Calculated properties

Sn in strained Al12Ga36N48 (ε = +1%) | VASP (PBEsol, Makov-Payne) | depth of the (+/−) level: -0.749 eV | effective correlation energy U: 1.57 eV
S in Al40Ga8N48 | HSE (32% exact exchange) with Kumagai-Oba charge correction | depth of the (+/−) level: 0.156 eV | effective correlation energy U: 0.141 eV